Computed values

Crystal & Space group & System & Method & Remark & Result \\
\hline
m-phase ZrO2(010) film between TiN(001) contacts with 5.5 added oxygen atoms per square nanometer & - & N atom (bonded to 1 C at 1.32 Å and 5 Ti at 2.26 to 2.46 Å; bonded to the added C; in the electrode's outer plane) at interstitial C (1.3 Å outside the electrode's outer plane) in a stack & r2SCAN ΔSCF & atoms' shifts narrowly missed their lab check; one small model of the interface & N 1s binding energy shift with respect to the same atom without the defect 1.78 eV \\
Mo–O bond cleavage in MoO2(OH)-OMoO2OH (a cluster model of MoO3) by H3PO4 in aqueous solution & - & 3 additional explicit H₂O, etchant at 1 mol L⁻¹, path starting with binding of the new group at the metal center & ωB97M-V/C-PCM//B3LYP-D4 & this method missed its lab check; the change with temperature is unreliable; the metal has fewer neighbors than in many solids, so may react far more easily than its film; the metal may hold too few waters; ωB97M-V's barriers on metals are below measured ones; forms with a further bridge, which can be much lower, were left out & log10(k_Eyring/s⁻¹) per bond at 80 °C with 1 mol/L etchant 6.4; log10(k_Eyring/s⁻¹) per bond at 160 °C with 1 mol/L etchant 7.7 \\
ZrO2(-111) (monoclinic, hydroxylated, bridging OH at 4.5 nm⁻²) & - & surface Zr atom (bonded to 6 O, and to I of the adsorbate; 1.7 Å below the adsorbate-free surface's top heavy atom) beside reacted HI (split into I (on Zr) and H (on O)), at a coverage of 0.75/nm² & r2SCAN ΔSCF on r2SCAN+rVV10 geometries & its lab check passed, but had no case like this; its calibration, in a metal, may not carry over; other products may be lower; less sure for a transition metal in a compound & BE(Zr 3d5/2) relative to E_vac of the surface prior to adsorption (single-line experimental calibration) 186.14 eV \\
a single Sb adatom on bare NiSi(010), in the setting Pnma, whose b is the shortest axis & - & - & transition-state theory on r2SCAN+rVV10 & this method missed its lab check on barriers; probably depends on the cell's size; the thin slab distorts; the surface is metastable, as it has a lower form & jump rate per path in the next-easiest direction after the easiest at 25 °C 0.22 s⁻¹; jump rate per path in the next-easiest direction after the easiest at 100 °C 95 s⁻¹; jump rate per path in the next-easiest direction after the easiest at 250 °C 94000 s⁻¹; jump rate per path in the next-easiest direction after the easiest at 400 °C 4.3e+06 s⁻¹ \\
4H-carborundum & - & silicon vacancy complexed with carbon-site sulfur (V_Si–S_C), 4H polytype, charge 0, spin 1, on the hexagonal site of C and the hexagonal site of Si, about Cs symmetry, nucleus: Si with 4 C at 1.83 to 1.91 Å, 1.83 Å from the atom with the most spin, mean of 2 alike, the higher in isotropic coupling's size of 2 such & hybrid DFT (HSE06) & - & ∫(ρ↑ − ρ↓) dV over the atom's Voronoi cell 0.010 electrons; s contribution to the site's PAW-sphere spin magnetisation -0.003 electrons; l = 1 component of the spin population in the atom's PAW sphere -0.005 electrons; d-orbital spin population in the atom's PAW sphere 0.011 electrons \\
amorphous SiO2 film with TiN(001) top and bottom electrodes and 1.7 × 10¹⁴ cm⁻² of extra oxygen & - & N atom (bonded to 4 Ti at 1.95 to 2.08 Å; 2.2 Å from the defect's centre; in the electrode's outer plane) at a Ti vacancy (in the electrode's outer plane) in a stack & PBEsol ΔSCF on r2SCAN geometries & atoms' shifts narrowly missed their lab check; one small model of the interface & N 1s core-electron binding energy (CEBE) from the Fermi level, with one-line calibration to experiment 396.35 eV; N 1s XPS chemical shift from the mean line of the electrode interior in the defect-free stack -1.09 eV; nitrogen 1s chemical shift excluding final-state screening, referred to the average photoemission line inside the electrode when the defect is not present -0.98 eV; contribution of final-state effects to the nitrogen 1s XPS shift from the mean peak position inside the electrode of the defect-free system -0.11 eV \\
HfO2:Ho (Pca2₁, 6.25% cation-site substitution, 1.56% of O sites vacant for charge balance) & - & stress-free, single Hf30Ho2O63 special quasirandom structure, collective polarization reversal through the Pbcm intermediate with oxygen crossing the cation planes & HSE06 on r2SCAN+rVV10 geometries & not checked against measurements & ferroelectric switching barrier 192.2 meV per formula unit \\
beta-Ga2O3 & C2/m & Al on Ga's site next to Mg on Ga's site, charge +1, spin 1, on the Ga site with 6 O at a mean 2.00 Å and the Ga site with 6 O at a mean 2.00 Å, about C1 symmetry, nucleus: Ga with 6 O at 1.93 to 2.11 Å, 2.11 Å from the atom with the most spin & PBEsol on HSE06 geometries & - & e²qQ/h for ⁶⁹Ga 14.6 MHz; ∫(ρ↑ − ρ↓) dV over the atom's Voronoi cell -0.005 electrons \\
(-111) crystal plane of beta-phase ZrF4, as a surface & - & reaction Zr* + 4 F* + 3 Zn(C2H5)2(g) → Zr vacancy + ZrF(C2H5)3(g) + 3 ZnF(C2H5)(g) at a top Zr atom (originally bonded to 6 F), periodic surface cell, 1.80 nm² in area & rev-vdW-DF2//r2SCAN+rVV10 & r2SCAN+rVV10 missed its lab check on which materials etch & overall reaction energy per removed atom 5.68 eV \\
pristine monoclinic WO3(001) & - & etch step *W + *OH + HBr(g) → *W-Br + H2O(g) (HBr turning OH into H2O; once the site has reacted with 1 HBr), periodic surface cell, 1.08 nm² in area & r2SCAN+rVV10 & not checked against measurements; no saddle was found & forward activation energy, relative to the initial state (IS) 0.00 eV \\
HF-mediated Si–O bond scission in aqueous SiF3-OGa(OH)2(H2O) (a molecular model of gallium silicate) & - & extra explicit waters: 3, etchant: 1 M, mechanism: associative & r2SCAN-D4/SMD//B3LYP-D4 & this method missed its lab check; includes the metal's uptake of water; the metal may hold too few waters; forms with a further bridge, which can be much lower, were left out & Gibbs free energy of the third intermediate (adduct) relative to the separated reactants at 25 °C -34.7 kJ mol⁻¹; relative Gibbs energy of intermediate 4 (adduct, 25 °C, separated reactants taken as zero) -32.3 kJ mol⁻¹; Gibbs free energy of the fifth transition state (Si–O bond cleavage) relative to the separated reactants at 25 °C 0.0 kJ mol⁻¹; Gibbs free energy of the product complex relative to the separated reactants at 25 °C -17.0 kJ mol⁻¹ \\
quartz-type germanium(IV) oxide & - & oxygen-site nitrogen complexed with germanium-site aluminum (N_O–Al_Ge), charge 0, spin 1, about C1 symmetry, nucleus: O with 2 Ge at 1.75 Å, 3.18 Å from the atom with the most spin & r2SCAN on HSE06 geometries & in a test radical the isotropic part was over 25% off the all-electron value & ¹⁷O Fermi contact term -3.19 MHz; ¹⁷O dipolar hyperfine coupling T (A∥ = a_iso + 2T) -1.13 MHz \\
InAlP2 (P-4m2) with Se on 6.25% of the P sites (1.4×10²¹ cm⁻³) & - & ordered alloy, periodic array of neutral dopants, at the undoped r2SCAN lattice, no spin-orbit coupling & TASK on r2SCAN geometries & not checked against measurements & ΔE of the lowest split CBM level (doped minus undoped) -0.333 eV; unfolding weight of the lowest-energy CBM sublevel 43 %; shift with doping of the next-to-lowest level of the split conduction band minimum (CBM) 0.055 eV; unfolding weight of the second CBM sublevel in order of increasing energy 50 % \\
hydroxylated monoclinic HfO2(-111), with 2.3 terminal OH and 2.3 bridging OH per nm² & - & surface O atom (bonded to 2 H and Hf; donating 2 H bonds to I; 0.1 Å above the adsorbate-free surface's top heavy atom) beside reacted SiI4 (split into I3Si (on Hf and O) and I (on Hf)), coverage 0.76 per nm² & PBEsol ΔSCF on r2SCAN+rVV10 geometries & its lab check passed, but had no case like this; other products may be lower & BE(O 1s) relative to E_vac of the surface prior to adsorption (single-line experimental calibration) 538.29 eV; oxygen 1s core-electron binding energy shift (ΔCEBE) from the same level in the substrate 2.94 eV \\
OH-terminated α-cristobalite SiO2(101) with 4.9 OH nm⁻² as single silanols & - & reaction Zr-O-H* + SiH3(NiPr2) → Zr-O-SiH3* + HNiPr2 (next cycle's ligand exchange; following O-H* + ZrCl4 → O-ZrCl3* + HCl and then O-ZrCl3* + H2O → O-ZrCl2(OH)* + HCl and then O-ZrCl2(OH)* + H2O → O-ZrCl(OH)2* + HCl and then O-ZrCl(OH)2* + H2O → O-Zr(OH)3* + HCl; the grafted Zr is bonded to one O and one OH of the surface), simulation box cross-sectional area: 1.63 nm2 & r2SCAN+rVV10 & not checked against measurements & energy of adsorption of the unreacted species (exothermic taken as negative) -1.04 eV; E(separated products) − E(separated reactants) -0.80 eV \\
N_2O≡Si• dangling bond with added Br, near the Si4O5N2/Si(001) interface & - & 4.1 Å into the a-Si4O5N2 from interface 1 & HISS & one site in one model; the site was built around H, so may be tight; a lower structure may be missing; not checked against measurements & passivation energy relative to Br2 molecules (negative if exothermic) with the Fermi level at Si midgap -0.33 eV; reaction energy for passivation by HBr with release of 1/2 H2 (E_F at Si mid-gap, negative = exothermic) 0.24 eV \\